[LDA] tetragonal ordered Sn₀.₂Si₀.₈ (space group I4₁/amd), at the lattice parameters of GeSi₄: density of states within about 0.2 eV of the Fermi energy = 0.037 states/eV per atom
[TASK] InGa2B2Sb5 (space group R3m): density of states within about 0.2 eV of the Fermi energy = 0.035 states/eV per atom
[PBEsol] tetragonal Co2 V3 (space group P4/mmm), at the lattice parameters of V₃Ru₂: density of states within about 0.2 eV of the Fermi energy = 1.152 states/eV per atom, near-EF spin polarization = 54.54 %, largest atomic spin magnetic moment = 1.397 μ_B
[TM] tetragonal Fe5 Ga2 Si1 (space group I4/mmm): density of states within about 0.2 eV of the Fermi energy = 0.582 states/eV per atom, near-EF spin polarization = 68.04 %, largest atomic spin magnetic moment = 2.093 μ_B